Calculated properties

At the DD-RSH-CAM level, a N vacancy in orthorhombic calcium azide (#70) (at (x, y, z) = (0.12, 0.12, 0.5), Wyckoff 16g) shows a transition level above valence band (+1/0) of 4.75 eV, a transition level below conduction band (+1/0) of 1.80 eV, a transition level above valence band (0/-1) of 6.14 eV and a transition level below conduction band (0/-1) of 0.41 eV.
At the r2SCAN level, the (001) surface of monoclinic YSnF7 (#4) (outermost layer F, subsurface 2 F, from the bulk band edges) shows an electron affinity of 4.9 eV.